Calculated properties

Q: What does r2SCAN+rVV10 give for the reaction Si2H6(g) → SiH3* + SiH3* (dissociative adsorption) at two atoms of one trimer (bare As and bare As) on clean InAs(111)B-2×2 (1.92 nm² cell)?
A: The TS bond distance Si-As, shorter of the two bonds formed in the reaction is 2.40 angstrom, the TS bond distance Si-As, longer of the two bonds formed in the reaction is 2.83 angstrom, the TS bond length of the Si–Si bond that is cleaved is 2.91 angstrom and the lower bound on the magnitude of the imaginary frequency at the transition state is 133 1/cm.